Calculated properties

Task: estimate the DFT-LDA result for WSiC2 (No. 156) ((0001) in-plane biaxial strain of +1%, no out-of-plane cell relaxation) (remark: doubtful: the average over energy may be far from the value at the Fermi level itself, and can even change the other way).
Answer: density of states within about 0.2 eV of the Fermi level 0.358 states/eV per atom

Q: What does PBE0 give for magnesium orthogermanate (Mg2GeO4) (No. 164)?
A: The calculated band gap is 6.06 eV.
Measurements on Mg2GeO4 (spinel, Fd-3m) find an optical gap of 5.1 eV (film, spectroscopic ellipsometry).

Task: estimate the optB86b-vdW result for Mg3ZnO4 (No. 65).
Answer: energy of formation -2.61 eV/atom

Task: estimate the DFT (PBE) result for Cd4Hg2STe5 (No. 156) (remark: doubtful).
Answer: shear modulus (Hill average) 11.32 GPa, Young's modulus (Hill average) 30.73 GPa, elastic constant C11 52.80 GPa, elastic constant C12 30.56 GPa, elastic constant C13 23.73 GPa and elastic constant C33 63.08 GPa

Task: estimate the rSCAN result for a 2D sheet of MoSeTe (+1.5% in-plane uniaxial strain perpendicular to the shortest lattice vector).
Answer: energy relative to the unstrained cell 2.047 meV/atom and uniaxial stress, positive in tension 1.376 N/m

Task: estimate the DFT (PBEsol) result for RuNi3Ge2Si2 (Pm).
Answer: energy of formation -0.48 eV/atom

Task: estimate the PBE+D3 result for CuSnO2 (P4/nmm).
Answer: density of states within about 0.2 eV of the Fermi level 0.335 states/eV per atom

Q: What does PBEsol+D3(BJ) give for CsRbAu2 (No. 123) (remark: doubtful)?
A: The mean electron mass is 0.26 m_e.

Q: What does PBE0@PBE give for Sn2GeSiO8 (C2) (-1.5% biaxial strain in the (001) plane)?
A: The calculated band gap is 5.15 eV.

Q: What does GFN1-xTB (tight binding) give for Sn7Si5 (No. 156)?
A: The volume is 28.6 Å³/atom.

Q: What does rigid-ion Morse (force field) give for Zn3MnO4 (No. 221)?
A: The shear modulus (Hill average) is 100.4 GPa, the Young's modulus (Hill average) is 251.3 GPa, the highest zone-centre vibration of the computed cell is 748.7 cm⁻¹, the Poisson's ratio (Hill average) is 0.251, the longitudinal speed of sound in a polycrystal is 6.631 km/s and the transverse speed of sound in a polycrystal is 3.824 km/s.

Task: estimate the DFT (PBE) result for MnFePtNi5 (No. 47).
Answer: density of states within about 0.2 eV of the Fermi level 0.689 states/eV per atom, spin polarisation near the Fermi level -41.87 % and largest spin moment on one atom 3.382 μB

Q: What does DFT (PBEsol) give for Ge5SiN8 (No. 216) (-3% isotropic strain within the (001) plane)?
A: The mean in-plane stress, positive in tension is -15.20 GPa.

Q: What does DFT (PBE) give for Ag2PbGeSe4 (No. 82) (under uniaxial strain of +2% in the [110] direction)?
A: The lattice constant c is 12.47 Å, the density is 5.644 g/cm³, the mean distance to the nearest neighbour is 2.557 Å, the shortest distance from Ag to its first shell of neighbours is 2.672 Å, the longest distance from Ag to its first shell of neighbours is 2.766 Å and the mean transverse strain is -0.740 %.

Q: What does SevenNet-l3i5 (machine-learned potential) give for RuIr2NbO8 (No. 44) (+3% shear deformation between [100] and [010])?
A: The energy relative to the unstrained cell is 0.621 meV/atom and the shear stress is 0.613 GPa.

Task: estimate the DFT (PBEsol) result for PbSrZrSnO6 (No. 123).
Answer: density 7.211 g/cm³, mean distance to the nearest neighbour 2.211 Å, lattice constant a 4.113 Å, lattice constant c 16.36 Å and mean distance from the Pb site to its 12 nearest neighbours 2.924 Å

Task: estimate the DFT (PBEsol) result for cubic caesium lead chloride (No. 221).
Answer: density 4.170 g/cm³, mean distance to the nearest neighbour 3.044 Å, lattice constant a 5.623 Å and mean distance from the Cl site to its 2 nearest neighbours 2.811 Å
As measured, it has a density of 4.168 g/cm³ (cubic perovskite, 323 K, X-ray density) and a = 5.61 Å (cubic perovskite).

Q: What does DFT-LDA give for SnGe2SiO8 (No. 3)?
A: The mean electron mass is 0.23 m_e.

Q: What does DFT (PBEsol) give for Ga2AlN3 (No. 156) (P3m1 chemical order, 17% hetero-pairs)?
A: The energy relative to the P3m1 order with 33% unlike pairs is -1.011 meV/atom.

Q: What does DFT (PBE) give for PtNi3Ge4 (No. 6) (+1.5% isotropic strain within the (100) plane)?
A: The calculated band gap is 0.00 eV.

Q: What does DFT (PBEsol) give for CrTi3ZrN5 (No. 107)?
A: The volume is 9.8 Å³/atom.

Q: What does r2SCAN+rVV10 give for SiGe (No. 8) ((001) in-plane biaxial strain of +3%, no out-of-plane cell relaxation)?
A: The mean electron mass is 0.15 m_e.

Task: estimate the GLLB-SC result for SiMoN2H4 (No. 38).
Answer: mean electron mass 1.80 m_e

Task: estimate the DFT (PBE) result for Ba3Ti2SnO9 (No. 25) (under uniaxial strain of -0.8% in the [100] direction).
Answer: energy relative to the unstrained cell 0.616 meV/atom and uniaxial stress, positive in tension -1.662 GPa